Calculated properties

Compound; Case; Functional; Remark; Distance between Ru and the closest atom [Å]
an extra Ru atom in amorphous TiSi2O6; charge +3, mean over cells' lowest sites; r²SCAN; "this method missed its lab check; a learned potential made the glass"; 1.92